crystal; symmetry; case; functional; remark; result
Co3 Ni2 Ru1; P3m1; at the lattice parameters of RuRh2Co3; DFT-PBE; -; "mean distance to the nearest neighbour 2.561 Å; mean distance from the Ni site to its 12 nearest neighbours 2.625 Å"
Ba1 Sn2 Zn2; P4/nmm; +2% (001) biaxial strain, out-of-plane dimension fixed; PET-OMat-S (machine-learned potential); -; "energy relative to the unstrained cell 5.712 meV/atom; mean in-plane stress, positive in tension 1.674 GPa"
SiGe; P3m1; +0.75% uniaxial strain along [0001]; SCAN; -; volume 21.4 Å³ per atom
Co1 La2 O5 Sr1; I4/mcm; -; PBE+U; -; energy of formation -3.08 eV per atom
Cl2 Cu1 F1 V1; C2/m; at 3 GPa; BLYP; -; net moment 0.00 μB per atom
O8 P4 Zr7; P-1; -; PBE0@PBE; -; calculated smallest direct gap 2.325 eV
ZrTi2VC4; Pmmm; -3.6% biaxial strain in the (001) plane, other dimensions held; vdW-DF-cx; -; "density of states within about 0.2 eV of the Fermi level 0.286 states/eV per atom; energy relative to the unstrained cell 59.02 meV/atom; mean in-plane stress, positive in tension -27.55 GPa"
H1 Li1 Nb1 O6 Ta1; R3; -; DFT-PBE; doubtful; mean electron mass 1.99 electron masses
Be1 Cd3 S2 Se2; Cmm2; -; DFT-PBEsol; -; calculated band gap 1.27 eV
strontium copper tellurate; Fm-3m; -; DFT-PBEsol; doubtful: a missing or small moment may come from starting with too little spin, or none; density of states within about 0.2 eV of the Fermi level 0.322 states/eV per atom
Ge3Si13; Cm; -0.8% biaxial strain in the (001) plane; PET-OMAD-S (machine-learned potential); -; "energy relative to the unstrained cell 1.319 meV/atom; mean in-plane stress, positive in tension -1.280 GPa"
Hf1 Te8 W1; P422; (001) biaxial strain, ε = -0.75%; DFT-PBE; -; "lattice constant a 6.556 Å; lattice constant c 7.025 Å; density 7.606 g/cm³; mean distance to the nearest neighbour 2.867 Å; shortest distance from W to its first shell of neighbours 2.857 Å; longest distance from W to its first shell of neighbours 2.857 Å"